Computed values

formula, symmetry, system, theory, result
Ba1 Nb4 O6, #123, at 300 K, r²SCAN, median speed (heat carriers along the best direction) 2.4 km/s; median lifetime (heat carriers along the best direction) 7.9 ps
alpha-CoV2O6, C2/m, -, PBEsol+U, static dielectric constant 17.0
Co1 F3 Na1, #62, -, r2SCAN+U, mean phonon frequency (Na) 183 cm-1; mean phonon frequency (Co) 225 cm-1; mean phonon frequency (F) 270 cm-1
Cr1 Ge1 O6 W1, #102, at 300 K, r2SCAN+U, frequency below which heat is carried (50%) 76 cm-1; frequency below which heat is carried (90%) 187 cm-1
B1 O9 Sm3 W1, #173, -, r²SCAN, highest polar longitudinal frequency 1362 cm-1
Al1 P1 Pt5, #123, -, PBEsol+SOC, plasma energy (a) 2.6 eV; plasma energy (c) 3.3 eV
Cu1 Hf1 S4 Sc1, #74, p-type carriers, HSE06+SOC, "highest power factor over relaxation time (with a coefficient of at least 100 microvolt per K, 300 K) 11 ×10¹⁰ W/(m K² s)"
ordered CdGe0.5Si0.5As2, #82, -, r2SCAN+rVV10, highest mode slope 7.5 cm-1/GPa; highest mode Gruneisen parameter 1.33; least Gruneisen parameter of modes from 50 cm-1 0.0; bulk modulus 67 GPa